LiLaAmSbO6 in P-1 by DFT (r2SCAN) -> electron density of states mass 3.6 m_e, effective density of conduction states at 300 K 1.7e+20 per cm³, distance to the next conduction band of its spin 0.05 eV, distance to the conduction bottom of the other spin 2.41 eV, hole mass 19 m_e, hole density of states mass 12 m_e
K2DyTmTe4 in P2/m by r2SCAN+rVV10 -> electron density of states mass 1.1 m_e, effective density of conduction states at 300 K 3e+19 per cm³, distance to the next conduction band 0.01 eV, hole mass 0.51 m_e, hole density of states mass 0.99 m_e, effective density of valence states at 300 K 2.5e+19 per cm³
KHg2O2I in P6222 by r2SCAN+rVV10 -> electron density of states mass 0.56 m_e, effective density of conduction states at 300 K 1.1e+19 per cm³, distance to the next conduction band 0.55 eV, hole mass 1.5 m_e, hole density of states mass 6.1 m_e, effective density of valence states at 300 K 3.8e+20 per cm³
CdGaF5·7H2O in P-1 by r2SCAN+rVV10 -> electron density of states mass 0.52 m_e, effective density of conduction states at 300 K 9.3e+18 per cm³, distance to the next conduction band 1.68 eV, hole mass 23 m_e, hole density of states mass 16 m_e, effective density of valence states at 300 K 1.6e+21 per cm³
Pb2LaSbO6 in R-3 by DFT (r2SCAN) -> electron density of states mass 1.0 m_e, effective density of conduction states at 300 K 2.6e+19 per cm³, distance to the next conduction band 1.04 eV, hole mass 1.6 m_e, hole density of states mass 5.5 m_e, effective density of valence states at 300 K 3.3e+20 per cm³
Ag3InHfTe4 in P-43m by r2SCAN+rVV10 -> electron density of states mass 1.3 m_e, effective density of conduction states at 300 K 3.6e+19 per cm³, distance to the next conduction band 0.47 eV, hole mass 1.7 m_e, hole density of states mass 7.5 m_e, effective density of valence states at 300 K 5.1e+20 per cm³
LiBaBiSe3 in P21/m by r2SCAN+rVV10 -> electron density of states mass 0.95 m_e, effective density of conduction states at 300 K 2.3e+19 per cm³, distance to the next conduction band 0.39 eV, hole mass 1.6 m_e, hole density of states mass 3.4 m_e, effective density of valence states at 300 K 1.6e+20 per cm³
Li2HP3O9 in P1 by DFT (r2SCAN) -> electron density of states mass 0.59 m_e, effective density of conduction states at 300 K 1.1e+19 per cm³, distance to the next conduction band 1.35 eV, hole mass 24 m_e, hole density of states mass 22 m_e, effective density of valence states at 300 K 2.6e+21 per cm³
NaScSiO4 in Pnma by DFT (r2SCAN) -> electron density of states mass 1.6 m_e, effective density of conduction states at 300 K 4.9e+19 per cm³, distance to the next conduction band 0.13 eV, hole mass 3.5 m_e, hole density of states mass 7.5 m_e, effective density of valence states at 300 K 5.2e+20 per cm³
Ca2AgBiSe4 in P2/m by r2SCAN+rVV10 -> electron density of states mass 0.48 m_e, effective density of conduction states at 300 K 8.2e+18 per cm³, distance to the next conduction band 0.67 eV, hole mass 0.60 m_e, hole density of states mass 1.0 m_e, effective density of valence states at 300 K 2.7e+19 per cm³
NaHg2MnCl8 in P-1 by r2SCAN+U+rVV10 -> electron density of states mass 3.2 m_e, effective density of conduction states at 300 K 1.4e+20 per cm³, distance to the next conduction band of its spin 1.52 eV, distance to the conduction bottom of the other spin 1.46 eV, hole mass 1.7 m_e, hole density of states mass 1.9 m_e
Li2YPO in P4/mmm by DFT (r2SCAN) -> electron density of states mass 0.27 m_e, effective density of conduction states at 300 K 3.6e+18 per cm³, distance to the next conduction band 2.71 eV, hole mass 0.19 m_e, hole density of states mass 1.4 m_e, effective density of valence states at 300 K 4.3e+19 per cm³
CmPoBr in P4/nmm by r2SCAN+rVV10 -> electron density of states mass 0.25 m_e, effective density of conduction states at 300 K 3.2e+18 per cm³, distance to the next conduction band of its spin 0.85 eV, distance to the conduction bottom of the other spin 0.42 eV, hole mass 0.32 m_e, hole density of states mass 0.75 m_e
Y2In2SeS3 in P3m1 by r2SCAN+rVV10 -> electron density of states mass 0.76 m_e, effective density of conduction states at 300 K 1.7e+19 per cm³, distance to the next conduction band 0.38 eV, hole mass 0.32 m_e, hole density of states mass 0.35 m_e, effective density of valence states at 300 K 5.3e+18 per cm³
Pa2NpO7 in R-3m by DFT (r2SCAN) -> electron density of states mass 7.4 m_e, effective density of conduction states at 300 K 5e+20 per cm³, distance to the next conduction band of its spin 0.06 eV, distance to the conduction bottom of the other spin 0.77 eV, hole mass 11 m_e, hole density of states mass 14 m_e
C4H20FO4P in I41/a by r2SCAN+rVV10 -> electron density of states mass 0.54 m_e, effective density of conduction states at 300 K 1e+19 per cm³, distance to the next conduction band 1.04 eV, hole density of states mass 40 m_e, effective density of valence states at 300 K 6.5e+21 per cm³, distance to the next valence band 0.00 eV
C18H34B2FeN2 in P-1 by r2SCAN+rVV10 -> electron density of states mass 4.1 m_e, effective density of conduction states at 300 K 2.1e+20 per cm³, distance to the next conduction band 0.00 eV, hole density of states mass 22 m_e, effective density of valence states at 300 K 2.5e+21 per cm³, distance to the next valence band 0.04 eV
Ca2ZnN2 in I4/mmm by DFT (r2SCAN) -> electron density of states mass 4.9 m_e, effective density of conduction states at 300 K 2.7e+20 per cm³, distance to the next conduction band 2.87 eV, hole mass 1.1 m_e, hole density of states mass 2.1 m_e, effective density of valence states at 300 K 7.7e+19 per cm³
C16H17BrO4 in P21 by r2SCAN+rVV10 -> electron density of states mass 11 m_e, effective density of conduction states at 300 K 9.6e+20 per cm³, distance to the next conduction band 0.00 eV, hole mass 26 m_e, hole density of states mass 13 m_e, effective density of valence states at 300 K 1.1e+21 per cm³
Rb3Y3PaSe8 in R-3m by r2SCAN+rVV10 -> electron density of states mass 0.81 m_e, effective density of conduction states at 300 K 1.8e+19 per cm³, distance to the next conduction band of its spin 0.11 eV, hole density of states mass 17 m_e, effective density of valence states at 300 K 1.8e+21 per cm³, distance to the next valence band of its spin 1.68 eV
CaAl2Si6O16·5H2O in P21 by DFT (r2SCAN) -> electron density of states mass 0.52 m_e, effective density of conduction states at 300 K 9.5e+18 per cm³, distance to the next conduction band 0.37 eV, hole mass 17 m_e, hole density of states mass 10 m_e, effective density of valence states at 300 K 8.1e+20 per cm³
P in P-3m1 by r2SCAN+rVV10 -> electron density of states mass 1.3 m_e, effective density of conduction states at 300 K 3.6e+19 per cm³, distance to the next conduction band 1.77 eV, hole mass 0.55 m_e, hole density of states mass 2.1 m_e, effective density of valence states at 300 K 7.7e+19 per cm³; vs expt.: P (black, Cmce): hole mass = 0.26 m_e
Li2ZnGeO4 in Pmn21 by DFT (r2SCAN) -> electron density of states mass 0.40 m_e, effective density of conduction states at 300 K 6.3e+18 per cm³, distance to the next conduction band 2.92 eV, hole mass 4.6 m_e, hole density of states mass 7.1 m_e, effective density of valence states at 300 K 4.7e+20 per cm³
Rb2SeI2Cl4 in I4/m by r2SCAN+rVV10 -> electron density of states mass 1.1 m_e, effective density of conduction states at 300 K 2.9e+19 per cm³, distance to the next conduction band 1.22 eV, hole mass 1.6 m_e, hole density of states mass 2.5 m_e, effective density of valence states at 300 K 9.9e+19 per cm³
Tl2Ce2NpS6 in C2/m by r2SCAN+rVV10 -> electron density of states mass 9.0 m_e, effective density of conduction states at 300 K 6.7e+20 per cm³, distance to the next conduction band of its spin 0.00 eV, distance to the conduction bottom of the other spin 0.65 eV, hole mass 29 m_e, hole density of states mass 10 m_e
Ca2AgP in P21/m by DFT (r2SCAN) -> electron density of states mass 0.73 m_e, effective density of conduction states at 300 K 1.6e+19 per cm³, distance to the next conduction band 0.29 eV, hole mass 0.53 m_e, hole density of states mass 1.2 m_e, effective density of valence states at 300 K 3.1e+19 per cm³
sodium orthothiostannate in P-421c by DFT (r2SCAN) -> electron density of states mass 0.36 m_e, effective density of conduction states at 300 K 5.5e+18 per cm³, distance to the next conduction band 0.41 eV, hole mass 1.5 m_e, hole density of states mass 2.5 m_e, effective density of valence states at 300 K 1e+20 per cm³
Sr3LuRhO6 in R-3c by DFT (r2SCAN) -> electron density of states mass 15 m_e, effective density of conduction states at 300 K 1.5e+21 per cm³, distance to the next conduction band 0.00 eV, hole mass 2.3 m_e, hole density of states mass 2.5 m_e, effective density of valence states at 300 K 9.9e+19 per cm³
CaUTaO6 in P-31c by r2SCAN+U -> electron density of states mass 11 m_e, effective density of conduction states at 300 K 8.6e+20 per cm³, distance to the next conduction band of its spin 0.00 eV, distance to the conduction bottom of the other spin 0.30 eV, hole density of states mass 27 m_e, effective density of valence states at 300 K 3.5e+21 per cm³
CsSc(SeO3)2 in Pnma by DFT (r2SCAN) -> electron density of states mass 7.9 m_e, effective density of conduction states at 300 K 5.6e+20 per cm³, distance to the next conduction band 0.00 eV, hole mass 11 m_e, hole density of states mass 15 m_e, effective density of valence states at 300 K 1.4e+21 per cm³
zinc monoxide in P63mc by DFT (r2SCAN) -> electron density of states mass 0.19 m_e, effective density of conduction states at 300 K 2.1e+18 per cm³, distance to the next conduction band 0.65 eV, hole mass 2.2 m_e, hole density of states mass 3.4 m_e, effective density of valence states at 300 K 1.6e+20 per cm³; vs expt.: ZnO (wurtzite, P63mc): hole mass = 0.59 m_e
LiCdTeI in R3m by r2SCAN+rVV10 -> electron density of states mass 0.18 m_e, effective density of conduction states at 300 K 1.9e+18 per cm³, distance to the next conduction band 2.02 eV, hole mass 0.65 m_e, hole density of states mass 1.8 m_e, effective density of valence states at 300 K 6.1e+19 per cm³